Computed values

Compound  Space group  Case  Method  Remark  Result
Mo4WZrN6  P3m1, trigonal  -2.4% [1-100] uniaxial strain  PET-MAD-S 1.6 (machine-learned potential)  -  strain energy 6.688 meV/atom; σ (uniaxial, tension positive) -8.765 GPa
ZrS2  -  sheet, +1.5% uniaxial strain along a shortest lattice vector, other dimensions held  GFN1-xTB (tight binding)  -  strain energy 1.445 meV/atom; uniaxial membrane stress (negative in compression) 0.737 N/m
BiSb3Se3Te3  -  two-dimensional crystal, uniaxial strain of +3% in the sheet plane, transverse to the shortest primitive vector  PBE+D3(BJ)  -  strain energy 4.869 meV/atom; uniaxial membrane stress (negative in compression) 1.681 N/m
ZnCdO2  P3m1, trigonal  +2.4% biaxial strain parallel to (0001), zero out-of-plane strain  PBE  -  strain energy 10.66 meV/atom; half-trace of the in-plane stress tensor (compression negative) 4.793 GPa
TiZr2HfO8  I-42m, tetragonal  (110) plane strained biaxially by -3%  MACE-MPA-0 (machine-learned potential)  -  strain energy 7.365 meV/atom; half-trace of the in-plane stress tensor (compression negative) -4.622 GPa
berthierite (FeSb2S4)  -  +2.4% biaxial strain parallel to (001), zero out-of-plane strain  PET-OMAD-S (machine-learned potential)  -  strain energy 9.665 meV/atom; half-trace of the in-plane stress tensor (compression negative) 3.130 GPa
SnHfS2Se2  P3m1, trigonal  (0001) plane strained biaxially by -1.2%  LDA  -  strain energy 3.374 meV/atom; half-trace of the in-plane stress tensor (compression negative) -1.965 GPa
tetragonal calcium titanate  -  (001) plane strained biaxially by +1.2%  r2SCAN  -  strain energy 2.962 meV/atom; half-trace of the in-plane stress tensor (compression negative) 3.812 GPa
lanthanum dititanate pyrochlore  -  +0.5% [110] uniaxial strain  PBEsol  -  strain energy 0.230 meV/atom; σ (uniaxial, tension positive) 1.211 GPa
Cd3SeTe2  C2  +3% biaxial strain in the (001) plane, other dimensions held  PBEsol  doubtful  strain energy 15.38 meV/atom
CdMgHF3  Cmcm, orthorhombic  (001) plane strained biaxially by +0.5%  PBEsol  -  strain energy 0.045 meV/atom; half-trace of the in-plane stress tensor (compression negative) 0.495 GPa
elpasolite Cs2LiLaCl6  Fm-3m  +1.5% shear strain between [001] and [110]  PET-OMAD-S (machine-learned potential)  -  strain energy -1.395 meV/atom; τ -0.170 GPa
27R-silicon carbide  -  -0.75% [1-100] uniaxial strain  PBE  -  strain energy 0.870 meV/atom; σ (uniaxial, tension positive) -3.486 GPa
zinc oxide (ZnO)  -  (0001) plane strained biaxially by -1.6%  Tersoff (force field)  -  strain energy 4.263 meV/atom; half-trace of the in-plane stress tensor (compression negative) -3.679 GPa
CdMgSSe  P3m1, trigonal  -2.4% biaxial strain parallel to (10-10), zero out-of-plane strain  AM05  -  strain energy 10.71 meV/atom; half-trace of the in-plane stress tensor (compression negative) -2.891 GPa
Zn5S4Te  I-4m2, tetragonal  (001) plane strained biaxially by +1.5%  PET-OMAD-S (machine-learned potential)  -  strain energy 2.386 meV/atom; half-trace of the in-plane stress tensor (compression negative) 1.204 GPa